DFT results

| Formula | Symmetry | Theory | Remark | Highest optical phonon frequency at Γ [cm-1] |
|---|---|---|---|---|
| PbGe7 | P-4m2 | PET-OMat-S (machine-learned potential) | without LO-TO splitting | 262 |